Calculated properties

BaAgPS4 (space group I-4, No. 82)
functional: at 0 K, r2SCAN
largest clamped Pockels coefficient r: 4.32 pm/V
clamped n³r in the best direction: 48.1 pm/V
largest clamped n³r over the permittivity along the field: 5.34 pm/V

LiVO3 (space group R3c, No. 161)
functional: at 0 K, PBE
largest clamped Pockels coefficient r: 18.94 pm/V
largest clamped n³r: 240.7 pm/V
largest clamped n³r over the permittivity along the field: 15.85 pm/V

Rb2MgGeBr6 (space group P21/c, No. 14)
functional: at 0 K, the Pockels tensor
largest clamped Pockels coefficient r: 0.00 pm/V
largest clamped n³r over the permittivity along the field: 0.00 pm/V
clamped n³r in the best direction: 0.0 pm/V

LiLaSnS4 (space group Ama2, No. 40)
functional: at 0 K, r2SCAN+rVV10
largest clamped Pockels coefficient r: 4.75 pm/V
largest clamped n³r: 66.3 pm/V
clamped n³r over the permittivity along the field in the best direction: 4.83 pm/V

alpha-LiMgP
functional: at 0 K, r2SCAN
largest clamped Pockels coefficient r: 1.43 pm/V
largest clamped n³r: 22.0 pm/V
clamped n³r over the permittivity along the field in the best direction: 2.05 pm/V

NaSnBr3 (space group R3c, No. 161)
functional: at 0 K, r2SCAN+rVV10
largest clamped Pockels coefficient r: 61.77 pm/V
largest clamped n³r: 518.3 pm/V
clamped n³r over the permittivity along the field in the best direction: 24.65 pm/V

Cs2Pb2O3 (space group I213, No. 199)
functional: at 0 K, r2SCAN
largest clamped Pockels coefficient r: 0.87 pm/V
largest clamped n³r: 7.7 pm/V
clamped n³r over the permittivity along the field in the best direction: 0.84 pm/V

Li2GeI4 (space group Pnma, No. 62)
functional: at 0 K, the Pockels tensor
largest clamped Pockels coefficient r: 0.00 pm/V
clamped n³r over the permittivity along the field in the best direction: 0.00 pm/V
largest clamped n³r: 0.00 pm/V

NaAlWO5 (space group Cc, No. 9)
functional: at 0 K, r2SCAN
largest clamped Pockels coefficient r: 14.24 pm/V
largest clamped n³r: 100.0 pm/V
clamped n³r over the permittivity along the field in the best direction: 6.69 pm/V

SrCdGeSe4 (space group Ama2, No. 40)
functional: at 0 K, r2SCAN+rVV10
largest clamped Pockels coefficient r: 3.31 pm/V
clamped n³r in the best direction: 47.0 pm/V
largest clamped n³r over the permittivity along the field: 5.11 pm/V

KVWO6 (space group Cc, No. 9)
functional: at 0 K, r2SCAN
largest clamped Pockels coefficient r: 40.00 pm/V
clamped n³r in the best direction: 365.7 pm/V
largest clamped n³r over the permittivity along the field: 16.23 pm/V

LaBiO2Cl2 (space group P4mm, No. 99)
functional: at 0 K, r2SCAN
largest clamped Pockels coefficient r: 11.17 pm/V
clamped n³r in the best direction: 114.5 pm/V
largest clamped n³r over the permittivity along the field: 3.37 pm/V